Calculated properties

Task: estimate the ωB97M-V/SMD//B3LYP-D4 result for the aqueous cleavage of the Al-O bond of Al(OH)2(H2O)-OSi(OH)3 (a cluster model of a silicate of Al) by water (helped by NH3) (3 additional explicit water molecules, 1 M etchant, hydrolysis) (remark: this method missed its lab check; the metal has fewer neighbors than in many solids, so may react far more easily than its film; the metal may hold too few waters; ωB97M-V's barriers on metals are below measured ones; forms with a further bridge, which can be much lower, were left out).
Answer: Δ‡G at 25 °C (greatest increase from the reactants or any preceding local minimum) 82.0 kJ mol⁻¹ and common logarithm of the transition-state theory (TST) rate per bond per second in 1 molar etchant at 25 °C -1.6

Task: estimate the scalar-relativistic LDA result for a neutral Mg atom interacting with a neutral Os atom in vacuum (ΔE = E$_{pair}$ − ΣE_atom, lowest electronic state identified) (remark: not checked against measurements; lacks spin-orbit coupling, which matters here).
Answer: interaction energy ΔE$_{int}$ at 0.9 Å 164.5 eV, interaction energy ΔE$_{int}$ at 1 Å 103.6 eV, interaction energy ΔE$_{int}$ at 1.1 Å 65.24 eV, interaction energy ΔE$_{int}$ at 1.2 Å 41.38 eV, interaction energy ΔE$_{int}$ at 1.3 Å 26.69 eV and interaction energy ΔE$_{int}$ at 1.4 Å 17.65 eV

Q: What does harmonic transition-state theory on RPBE//rev-vdW-DF2 give for the reaction TiCpCl3* → TiCl3* + (Cp)* on Si-terminated C54-TiSi2(111) precovered with 8.8 Cl per nm² (in-plane cell area 1.36 nm²) (remark: the surface itself rearranges; counts from the reactant's rearranged layer; the top may be too high, as its layer is in a higher form than the reactant's; the search may have missed a lower arrangement of the layer; may include a further rebuilding of the surface; a lower path may have been missed; only an estimate, as no saddle converged; may be too fast, as any rise to the separated fragments isn't counted)?
A: The base-10 logarithm of the reaction probability per incident gas molecule at 300 °C, if not blocked by the layer is -46.3.

Task: estimate the r²SCAN+rVV10 on r²SCAN geometries result for one Cu interstitial in FSG (SiOF) with 7% F (total charge +1, E$_F$ halfway between the band edges, sample mean over cells with the metal at each cell's lowest-energy site) (remark: not checked against measurements; the glass is a bond-switching model).
Answer: solution energy with respect to elemental bulk Cu 2.06 eV and solution energy relative to a free Cu atom -2.07 eV

Q: What does transition-state theory on HSE06-D3(BJ)//r²SCAN+rVV10 give for the reaction RuO4 → RuO4* (in which the surface's Si-N bond parts) at a full inhibitor layer of acetylacetone (enol) (bound by Hacac + NH2* → C5H7O2* + NH3; 3.4 per nm²), less one molecule per cell, on amorphous Si$_3$N$_4$ with 4.3 NH$_2$ and 4.3 NH per 100 Å² of surface (supercell area 1.16 nm², p$_{gas}$ = 10 Pa) (remark: not checked against measurements; from a constrained structure, not a true saddle; its edge-sharing tetrahedra may be unusually reactive; one patch of a glass that a learned potential made; other bonds change too; the final products' energy is unknown; the slab has a lower form; with estimated vibrations)?
A: The log10(net TOF / s⁻¹) at 150 °C, without competing reactions is -32.3, the log10(net TOF / s⁻¹) at 250 °C, without competing reactions is -25.9 and the log10(net TOF / s⁻¹) at 350 °C, without competing reactions is -21.6.

Q: What does r²SCAN+rVV10//rev-vdW-DF2 give for AlH$_3$(N(CH$_3$)$_3$) on Ni(111) (remark: the same calculation in rev-vdW-DF2 missed its lab check)?
A: The E$_{ads}$ (negative if bound) is -3.25 eV and the reaction energy to form it from solid aluminum and gaseous CH$_4$, NH$_3$ and H$_2$ is -0.33 eV.

Q: What does r²SCAN-D4/SMD//B3LYP-D4 give for HF-induced splitting of Si(OSiH$_3$)$_2$(OCH$_3$)-OSiH$_3$ (SiO$_2$ model cluster) at its Si–O bond under aqueous conditions (extra explicit waters: 3, etchant: 1 M, mechanism: associative) (remark: this method missed its lab check; the change with temperature is unreliable)?
A: The common logarithm of the transition-state theory (TST) rate per bond per second in 1 molar etchant at 80 °C is 2.5.

Task: estimate the DFT-HSE06 result for the $\mathrm{Sc_{Hf}}$ defect in monoclinic HfO$_2$ (charge 0, spin 1/2, about C1 symmetry, nucleus: O with 2 Hf at 2.02 to 2.03 Å and 1 Sc at 2.14 Å, 2.75 Å from the atom with the most spin) (remark: a lower, rearranged state exists).
Answer: ¹⁷O A-tensor eigenvalue of smallest magnitude 1.34 MHz, ¹⁷O principal hyperfine coupling constant (middle by magnitude) 1.63 MHz, oxygen-17 hyperfine interaction tensor eigenvalue farthest from zero -13.9 MHz and core contribution to the ¹⁷O Fermi contact term 4.19 MHz